Calculated properties

## InGaZnO4 quenched into the amorphous state at 270 K ps⁻¹, O atom (bonded to 1 In and 2 Ga at 1.86 to 2.23 Å), quenched structure 3, no defects
HSE06 on r2SCAN geometries results
remark: such values missed their lab check; a learned potential made the glass
NQCC C_Q for ¹⁷O: 5.61 MHz